## Cd3Zn3S4Se2 in P3m1, As substituting for S (site 1 of 4), 1 in 12
PET-OMat-S (machine-learned potential) results
substitution energy E_sub: 2.1 eV

## MoReSe4 in Cm, sheet, 1 layer
r2SCAN results
remark: doubtful: it includes the strain energy of another functional's geometry
E_f: -0.4 eV per atom